Computed values

- Li3Bi (No. 194): GW (G₀W₀@PBE) calculated E_g^dir 1.502 eV
- NiZnTi2O6 (R3): rigid-ion Morse (force field) lowest zone-center optical phonon frequency (negative if imaginary) 149.9 cm-1
- CoFe3B4 (Pm), -3.6% biaxial strain in the (010) plane, other dimensions held: DFT (PBE) total magnetic moment per atom 0.39 Bohr magnetons per atom
- ZrPt6Si6 (No. 191): DFT (PBEsol) atomic volume 15.4 Å³ per atom